DFT results

1. K2Fe5O8 in P-3: r2SCAN+U mass density 3.30 g/cm³, energy relative to competing phases 156 meV/atom, density of states at the Fermi energy 0.13 per eV per atom
2. BaTe2 in Pa-3: DFT-r2SCAN mass density 4.60 g/cm³, cohesive energy 3.49 eV per atom
3. RbCuZnS2 in I-4m2: DFT-r2SCAN mass density 4.41 g/cm³, energy relative to competing phases 24 meV/atom, cohesive energy 3.32 eV per atom [experimental value: RbCuZnS2 (tetragonal): density = 4.34 g/cm³ (calculated from X-ray cell)]
4. Ba2Mg14Al3 in R-3m: DFT-r2SCAN mass density 2.45 g/cm³, energy relative to competing phases -2 meV/atom, cohesive energy 2.14 eV per atom, density of states at the Fermi energy 0.42 per eV per atom
5. La2CuAu2Al5 in Ibam: DFT-r2SCAN mass density 7.11 g/cm³, energy relative to competing phases 8 meV/atom, cohesive energy 4.33 eV per atom, density of states at the Fermi energy 0.41 per eV per atom
6. LaCuZnP2 in P3m1: r2SCAN+rVV10 mass density 5.73 g/cm³, energy relative to competing phases -32 meV/atom, cohesive energy 4.34 eV per atom
7. LiYSn in Pnma: DFT-PBE mass density 5.10 g/cm³, energy relative to competing phases -77 meV/atom, cohesive energy 3.68 eV per atom, density of states at the Fermi energy 0.23 per eV per atom
8. MoOBr3 in P42nm: r2SCAN+rVV10 mass density 4.61 g/cm³, energy relative to competing phases -33 meV/atom, cohesive energy 3.74 eV per atom
9. BaLa2CoS5 in I4/mcm: DFT-r2SCAN mass density 4.86 g/cm³, energy relative to competing phases -24 meV/atom, cohesive energy 5.35 eV per atom
10. Li3AuO4 in Cmmm: DFT-r2SCAN mass density 6.34 g/cm³, energy relative to competing phases 134 meV/atom, cohesive energy 3.62 eV per atom
11. Ag3V2F14 in P-1: r2SCAN+U mass density 4.02 g/cm³, energy relative to competing phases 23 meV/atom
12. TaNiB in P-62m: DFT-PBE mass density 12.49 g/cm³, energy relative to competing phases 67 meV/atom, cohesive energy 6.95 eV per atom, density of states at the Fermi energy 0.31 per eV per atom
13. Ti10Sn7 in P-31m: DFT-r2SCAN mass density 6.68 g/cm³, energy relative to competing phases 2 meV/atom, cohesive energy 4.49 eV per atom, density of states at the Fermi energy 0.63 per eV per atom
14. NiMo2O7 in R-3: DFT-r2SCAN mass density 3.39 g/cm³, energy relative to competing phases 18 meV/atom, cohesive energy 5.49 eV per atom
15. Mn7O12 in P-1: r2SCAN+U mass density 4.64 g/cm³, energy relative to competing phases 16 meV/atom
16. PtC6BiTe in P3m1: r2SCAN+rVV10 mass density 6.86 g/cm³, energy relative to competing phases 66 meV/atom, cohesive energy 6.44 eV per atom, density of states at the Fermi energy 0.16 per eV per atom